DFT results

We ran HSE12s on a sheet of SbSe2 in C2/m (1 layer) and found that its electron affinity is 3.9 eV. We ran HSE06 on HgAl2SeTe3 in P1 and found that its calculated widest gap near the Fermi level is 1.964 eV and its calculated gap between filled and empty levels is 1.964 eV. We ran r²SCAN+SOC on a LuPb2(100) slab in No. 139 (11.5 Å film) and found that its work function is 3.6 eV. When SrYAu2Zn2 in No. 164 is calculated with vdW-DF2, the density of states within about 0.2 eV of the Fermi level is 0.661 states/eV per atom. We ran LDA on the (100) surface of PdNi4 in C2/m (10.8 Å film) (remark: doubtful: it includes the strain energy of another functional's geometry) and found that its surface energy is 2.8 J/m2. We ran r²SCAN on palladium replacing nickel (site 9 of 9) in Mn2Fe2Co3Ni9 in No. 25 (5.56% Pd) and found that its density of states within about 0.4 eV of the Fermi level is 0.548 states/eV per atom, its spin polarisation near the Fermi level is -46.40 % and its largest spin moment on one atom is 3.625 μB. When germanium replacing cadmium in wurtzite CdS in No. 186 (1 in 18) is calculated with HSEsol, the calculated widest gap near the Fermi level is 1.421 eV and the calculated gap between filled and empty levels is 1.421 eV. As measured, undoped CdS (greenockite, P63mc) has a band gap of 2.4 eV. We ran PBEsol on a CaYRhGa(010) slab in No. 38 (4.0 Å film) and found that its density of states within about 0.2 eV of the Fermi level is 0.735 states/eV per atom. We ran r²SCAN on a neutral palladium vacancy in FePt4PdP in No. 123 (28-atom cell, from the pure elements) (remark: not the ground state) and found that its formation energy is 1.5 eV. We ran HSE06 on a neutral Rh vacancy (site 2 of 4) in Rh4Cu2B3 in Amm2 (36-atom cell) and found that its density of states within about 0.4 eV of the Fermi level is 0.218 states/eV per atom. When SrCd6Zn4 in No. 187 is calculated with MS-B86bl, the density of states within about 0.4 eV of the Fermi level is 0.285 states/eV per atom. We ran HSE06 on a neutral Ga-on-Cu antisite in Ir4CuGa3 in I4/mmm (32-atom cell, from the pure elements) (remark: doubtful: it includes the strain energy of another functional's geometry) and found that its formation energy is -1.5 eV. When TiTaIr2 in No. 123 is calculated with r²SCAN, the volume is 15 Å³/atom. When Ti17MoSi6C6 in No. 38 is calculated with WC, the density of states within about 0.4 eV of the Fermi level is 0.597 states/eV per atom. When Ba2ZnCdO2S2 in Cm is calculated with BLYP, the electron effective mass is 0.26 m_e. We ran mTASK on Sc2AlN3 in I4/mmm and found that its electron effective mass is 0.28 m_e. When Nb5W in No. 12 is calculated with PBEsol, the lattice constant a is 7.953 Å, the lattice constant b is 4.579 Å, the lattice constant c is 5.644 Å, the density is 10.48 g/cm³, the mean distance to the nearest neighbour is 2.796 Å and the mean distance from W to its 8 nearest neighbours is 2.808 Å. We ran LDA on a tetragonal Sr2CoWO6(100) slab (11.0 Å film) (remark: not the ground state; doubtful: it includes the strain energy of another functional's geometry) and found that its surface energy is 1.6 J/m2. We ran PBEsol on Te in No. 19 and found that its lattice constant a is 7.205 Å, its lattice constant b is 8.235 Å, its lattice constant c is 9.289 Å, its density is 6.151 g/cm³, its mean distance to the nearest neighbour is 2.841 Å and its shortest distance between two atoms is 2.806 Å. As measured, Te (hexagonal-rhombohedral, metallic, P3121) has a density of 6.24 g/cm³. We ran LDA on arsenic replacing nickel in B2 NiMn in No. 221 (1 in 16) and found that its density of states within about 0.4 eV of the Fermi level is 0.782 states/eV per atom, its spin polarisation near the Fermi level is -43.51 %, its net spin moment of the cell is 67.04 μB and its largest spin moment on one atom is 3.587 μB. When the (110) surface of Ba5AuAg4 in P4/mmm (5.6 Å film) is calculated with HSE06 (remark: doubtful), the density of states within about 0.2 eV of the Fermi level is 0.731 states/eV per atom. When La3Zn8GaIn3 in No. 1 (far pair) is calculated with HSE12 (remark: doubtful: it includes the strain energy of another functional's geometry), the interaction energy of the pair (negative for attraction) is -0.017 eV. We ran LDA on MgPt5P in No. 123 and found that its density of states within about 0.4 eV of the Fermi level is 0.418 states/eV per atom. When a neutral tungsten vacancy (site 2 of 3) in W3MoSSe7 in No. 6 (24-atom cell) is calculated with HSE06, the calculated gap between filled and empty levels is 0.000 eV.